First-principles data

formula	symmetry	case	theory	lattice constant a [Å]	lattice constant b [Å]	lattice constant c [Å]	mean distance from the doped site to its 6 nearest neighbours [Å]	change in volume per atom [%]
tantala	Cmmm	substitutional In on the Ta site (InTa), 1 in 12	r2SCAN	3.859	13.12	3.884	2.129	1.838